Calculated properties

- Al2AsInP2 (Cm), (010) face, film thickness 6.0 Å: HSE calculated min. direct gap 1.401 eV
- BaBiS2F (P4/nmm), (100) surface, 10.5 Å film: LDA (remark: doubtful: the gap is so narrow that the bands may be crossed or inverted) calculated min. direct gap 0.365 eV